{"compound": "orthorhombic AlB5As6", "space_group": "#38", "method": "revTPSS", "remark": "doubtful: it includes the strain energy of another functional's geometry", "formation energy from the elements [eV/atom]": 0.46}
{"compound": "hexagonal Be", "space_group": "#194", "system": "under biaxial strain of -1.6% in the (0001) plane", "method": "PBEsol", "remark": "without LO-TO splitting", "highest optical phonon frequency at Γ [cm⁻¹]": 716}
{"compound": "trigonal Ga4TeSe3", "space_group": "#156", "system": "under biaxial strain of -2% in the (0001) plane", "method": "GW (G0W0@PBE)", "calculated minimum direct energy gap [eV]": 1.559}
{"compound": "rhombohedral CsZnAs3O6", "space_group": "#146", "method": "r2SCAN", "remark": "doubtful", "orientationally averaged effective hole mass (harmonic average) [mₑ]": 1.307}
{"compound": "CsCl-type PdLi", "space_group": "Pm-3m", "system": "-1% biaxial strain in the (001) plane", "method": "PET-OMAD-S (machine-learned potential)", "minimum optical phonon frequency ω_min at the Γ point (imaginary modes negative) [cm⁻¹]": 389.0}
{"compound": "rhombohedral Mg2ZrSiO6", "space_group": "#146", "method": "PBE", "elastic stiffness constant C33 [GPa]": 213.8, "elastic stiffness constant C44 [GPa]": 77.12, "ν_VRH": 0.256, "polycrystalline longitudinal elastic wave velocity v_l [km/s]": 7.892, "aggregate shear-wave velocity V_S [km/s]": 4.521, "elastic Debye temperature θ_D [K]": 688.2}
{"compound": "hexagonal MoP", "space_group": "#187", "system": "at 10 gigapascals", "method": "PBE", "dilatation ΔV/V [%]": -4.148}
{"compound": "monoclinic BeHgZn2Te4", "space_group": "#5", "system": "under biaxial strain of +0.8% in the (001) plane", "method": "PBE+D3(BJ)", "CBM effective mass [mₑ]": 0.09}
{"compound": "Cd2Sn2SSe3", "space_group": "R3m", "method": "PET-MAD-S 1.6 (machine-learned potential)", "remark": "without LO-TO splitting", "highest optical phonon frequency at Γ [cm⁻¹]": 214}
{"compound": "orthorhombic Cu5AuSn2", "space_group": "#38", "method": "PBEsol", "cell volume per atom [Å3/atom]": 14.8}
{"compound": "rhombohedral Y2O3", "space_group": "#167", "system": "under biaxial strain of +1.5% in the (0001) plane", "method": "PBE", "remark": "doubtful", "orientationally averaged effective hole mass (harmonic average) [mₑ]": 2.294}
{"compound": "orthorhombic HfZrNb3N5", "space_group": "#44", "method": "PET-OMat-S (machine-learned potential)", "cell volume per atom [Å3/atom]": 11.4}
{"compound": "rhombohedral Mg6ZnO7", "space_group": "#166", "system": "under uniaxial strain of +2% in the [11-20] direction", "method": "HSE06+D4", "calculated minimum direct energy gap [eV]": 5.276}
{"compound": "In3Al2GaSe4Te2", "system": "free-standing 2D crystal, +3% uniaxial strain along the shortest lattice vector, other dimensions fixed", "method": "PBEsol", "elastic strain energy [meV/atom]": 5.151, "uniaxial stress (tension positive) [N/m]": 1.609}
{"compound": "orthorhombic RuPdSi2", "space_group": "#31", "method": "PBE", "calculated band gap E_g [eV]": 0.00}
{"compound": "rutile NiF2", "method": "PBE", "remark": "doubtful; without LO-TO splitting", "highest optical phonon frequency at Γ [cm⁻¹]": 402}